Computed values

We ran r²SCAN on rhombohedral Ni4Ga3Ge (R3) (remark: metallic, and in good metals electrons carry most of the heat) and found that its electronic thermal conductivity by Wiedemann Franz at 300 K (PBEsol) is 57 W/(m K), its bulk over shear modulus is 2.18, its longitudinal sound speed is 5.50 km/s, its transverse sound speed is 2.93 km/s, its mean sound speed is 3.28 km/s, its Debye temperature is 423 K and its minimum lattice thermal conductivity is 1.2 W/(m K).
When tetragonal RhIrGaAl (P4mm) is calculated with r²SCAN, the unscreened plasma energy of free electrons is 4.60 eV, the least unscreened plasma energy over polarisations is 4.28 eV, the lowest plasmon is 20.21 eV, the sunlight absorbed by an opaque piece is 49 %, the daylight through a 10 nm film is 31 % and the width of hyperbolic range is 0.00 eV.